Computed values

[PBEsol] Si: the Si(001) surface with 3 Ge added, structure 8adaba: E − E_initial = -0.26 eV